Computed values

Crystal & Symmetry & Theory & Formation enthalpy [eV/atom] \\
\hline
HoCo₅P₃ & Pnma & DFT-r2SCAN & -0.79 \\